DFT results

Within SevenNet-0 (machine-learned potential), tetragonal hafnium nickel arsenide HfNi5As (space group No. 123) (remark: without LO-TO splitting) is found to have a top zone-centre optical mode of 260 1/cm.
Rb3AgH4 (space group Imm2) was studied in PET-OMat-S (machine-learned potential) (remark: without LO-TO splitting), where its top zone-centre optical mode equals 1288 1/cm.
Within PET-OMat-S (machine-learned potential), rhombohedral nickel gallium vanadium selenide Ni3GaVSe8 (space group No. 160) (remark: without LO-TO splitting) is found to have a top zone-centre optical mode of 303 1/cm.
tetragonal tantalum vanadium silicide Ta5VSi4 (space group No. 83) was studied in PET-OMat-S (machine-learned potential) (remark: without LO-TO splitting), where its top zone-centre optical mode equals 469 1/cm.
trigonal Ca-Zn-Ga compound Ca3Zn2Ga (space group No. 164) was studied in MACE-MPA-0 (machine-learned potential) (remark: without LO-TO splitting), where its top zone-centre optical mode equals 169 1/cm.
Within DFT (PBEsol), Li3TeS3F (space group R3m) (remark: without LO-TO splitting) is found to have a top zone-centre optical mode of 504 1/cm.
tetragonal Ta-Fe-Zn compound Ta2FeZn (space group No. 123) was studied in MACE-MPA-0 (machine-learned potential) (remark: without LO-TO splitting), where its top zone-centre optical mode equals 171 1/cm.
ScCuP2Se6 (space group P-31c) was studied in MACE-MPA-0+D3(BJ) (machine-learned potential) (remark: without LO-TO splitting), where its top zone-centre optical mode equals 450 1/cm.
Within MACE-MPA-0 (machine-learned potential), orthorhombic Ta-Nb-Hg compound Ta2Nb3Hg (space group No. 65) (remark: without LO-TO splitting) is found to have a top zone-centre optical mode of 179 1/cm.
Within DFT (PBEsol), Sn4P5 (space group C2/m) (remark: without LO-TO splitting) is found to have a top zone-centre optical mode of 255 1/cm.
Within SevenNet-0 (machine-learned potential), tetragonal Fe-Co-Pt compound FeCoPt6 (space group No. 139) (remark: without LO-TO splitting) is found to have a top zone-centre optical mode of 224 1/cm.
rhombohedral AgF2H (space group No. 166) was studied in PET-MAD-S 1.6 (machine-learned potential) (remark: without LO-TO splitting), where its top zone-centre optical mode equals 1439 1/cm.
Within DFT (PBEsol), rhombohedral scandium gallium oxide ScGaO3 (space group No. 148) (in the ScAlO3 lattice) (remark: without LO-TO splitting) is found to have a top zone-centre optical mode of 770 1/cm.
tetragonal rhodium germanide Rh8Ge (space group No. 139) was studied in DFT (PBEsol) (remark: without LO-TO splitting), where its top zone-centre optical mode equals 231 1/cm.
orthorhombic SnPSe (space group No. 71) was studied in PET-OMat-S (machine-learned potential) (remark: without LO-TO splitting), where its top zone-centre optical mode equals 698 1/cm.
Within PET-OMat-S (machine-learned potential), orthorhombic Cs3TaSe3Te (space group No. 36) (remark: without LO-TO splitting) is found to have a top zone-centre optical mode of 276 1/cm.
orthorhombic Pd-Cu compound Pd4Cu5 (space group No. 71) was studied in DFT (PBEsol) (remark: without LO-TO splitting), where its top zone-centre optical mode equals 249 1/cm.
C7H4Br2S (space group P21/m) was studied in rVV10 (remark: without LO-TO splitting), where its top zone-centre optical mode equals 3108 1/cm.
Within MACE-MPA-0 (machine-learned potential), cubic Dy-Cu-Pb compound DyCuPb (space group No. 216) (remark: without LO-TO splitting) is found to have a top zone-centre optical mode of 147 1/cm.
Within SevenNet-l3i5 (machine-learned potential), rhombohedral Ca-Pd-Ga compound Ca2Pd3Ga (space group No. 166) (remark: without LO-TO splitting) is found to have a top zone-centre optical mode of 225 1/cm.
Within MACE-MPA-0 (machine-learned potential), Pb4ZnS4Se (space group R3m) (remark: without LO-TO splitting) is found to have a top zone-centre optical mode of 261 1/cm.
cubic tin titanium fluoride SnTiF6 (space group No. 225) was studied in SevenNet-0 (machine-learned potential) (remark: without LO-TO splitting), where its top zone-centre optical mode equals 534 1/cm.
Within SG4, monoclinic silver zinc indium selenide AgZn2InSe4 (space group No. 6) (remark: without LO-TO splitting) is found to have a top zone-centre optical mode of 232 1/cm.
Mn2Li3Au3 (space group Pmmm) was studied in HSE06 hybrid DFT (remark: not the ground state; without LO-TO splitting), where its top zone-centre optical mode equals 394 1/cm.